According to ωB97M-V//ωB97X-D3(BJ), the electron-induced heterolytic cleavage MoCl4Br → MoCl4⁺ + Br⁻ in the gas phase (remark: not checked against measurements) has an Eth (thermochemical, 0 K) of 6.74 eV.
At the r2SCAN-D4//ωB97X-D3(BJ) level, the reaction IrO4(g) + e⁻ → IrO3(g) + O⁻(g) (remark: not checked against measurements; the double hybrid and the other functionals disagree) shows an Eth (thermochemical, 0 K) of 1.52 eV.
According to r2SCAN-D4//ωB97X-D3(BJ), the reaction PtOBr(g) + e⁻ → PtO(g) + Br⁻(g) (remark: not checked against measurements; a ground state's spin is unsure) has an Eth (thermochemical, 0 K) of -0.29 eV.
According to B2GP-PLYP-D3(BJ)//ωB97X-D3(BJ), the GeH2(NH2) + H⁺ + 2e⁻ channel in the electron ionization of gas-phase GeH3(NH2) (remark: not checked against measurements) has an Eth (thermochemical, 0 K) of 16.95 eV.
At the r2SCAN-D4//ωB97X-D3(BJ) level, the reaction SnOF2(g) + e⁻ → SnOF(g) + F⁻(g) (remark: not checked against measurements) shows an Eth (thermochemical, 0 K) of 0.44 eV.
At the PBE0-D3(BJ)//ωB97X-D3(BJ) level, the gas-phase dissociative ionization e⁻ + HfCp(NH2)2 → Hf(NH2)2 + Cp⁺ + 2 e⁻ (remark: not checked against measurements; the spin-orbit correction may lower a closed shell slightly too much) shows an Eth (thermochemical, 0 K) of 12.60 eV.
At the PBE0-D3(BJ)//ωB97X-D3(BJ) level, the gas-phase dissociative ionization e⁻ + Zr(NHMe)(OMe)3 → Zr(OMe)3 + NHMe⁺ (rearranged) + 2 e⁻ (remark: not checked against measurements) shows an Eth (thermochemical, 0 K) of 9.82 eV.
According to ωB97M-V//ωB97X-D3(BJ), the gas-phase DEA reaction SnH(OH)2 + e⁻ → Sn(OH)2⁻ + H (remark: not checked against measurements) has an Eth (thermochemical, 0 K) of 0.40 eV.